At the MACE-MPA-0 (machine-learned potential) level, EuPtAlGa2 (space group C2, no. 5) shows a mixing enthalpy with respect to I4mm EuPtGa3 and I4mm EuPtAl3 of -24.36 meV per atom.